First-principles data

| Crystal | Symmetry | Functional | Result |
|---|---|---|---|
| Nd2MgGe2 | P4/mbm, No. 127 | r²SCAN | volume per atom 24.5 Å3/atom |
| LiY3GeS7 | P63, No. 173 | r²SCAN | energy separation between the two highest valence bands 0.00 eV |
| Y3CuSiS7 | P63, No. 173 | r2SCAN+SOC | spin splitting ΔEVB 29 meV; CB spin splitting 0.00 meV |
| Ag15InSn4 | P4/mmm, No. 123 | r²SCAN | Re εr at 633 nm wavelength -16; imaginary part of the dielectric function at 633 nm 6.3 |